LDA on r2SCAN+rVV10 geometries predicts that an isolated slab with 8 metal-atom layers built from bulk ferroelectric Pca21 ZrO₂ in the (001) orientation (polarization along c, 1 OH⁻ adsorbed on the positive surface and 1 H⁺ on the negative surface per 27 Å² cell) (remark: not checked against measurements; rough, as the bare film leaves this phase) has an E(products) − E(reactants) per pair of charges put on the faces when the bare slab takes up H₂O of -1.280 eV. r2SCAN+rVV10 gives a slab model of the tetragonal HfO₂ (101) surface (P42/nmc, free-standing, 5 cation layers) (indexed with a = 3.6 Å, b = 3.6 Å, c = 5.2 Å, 2 × (O → NH) per 45 Å² on each surface) (remark: not checked against measurements; the bare film is only metastable; it may have no barrier to the lower form; only metastable) a formation energy per NH replacing one O of the pristine slab, using NH₃ and producing H₂O (negative if favorable) of 0.959 eV. r2SCAN on r2SCAN+rVV10 geometries gives a free-standing (100) film of 6 cation layers cut from antipolar orthorhombic (Pbca) Hf0.5Zr0.5O2 (indexed on a 10.0 × 5.2 × 5.1 Å cell, Hf and Zr in alternate planes, with 1 × (O replaced by 2 Cl) on each face per 27 Å² cell) (remark: not checked against measurements; the bare film is only metastable) a formation energy of the Cl-substituted slab from the clean slab and HCl with loss of H₂O, per O replaced by 2 Cl (negative if favourable) of -1.427 eV.